| Crystal | Functional | Remark | V-Si distance (new bond in the first product) [Å] | V-Si Mayer bond order (new bond in the first product) | Hirshfeld charge on the V in the first product [e] |
|---|---|---|---|---|---|
| homogeneous gas-phase silylation step VOCl₃ + SiHCl₃ → VO(SiCl₃)Cl₂ + HCl | ωB97X-D3(BJ) | a species has a lower, rearranged form | 2.43 | 0.88 | 0.37 |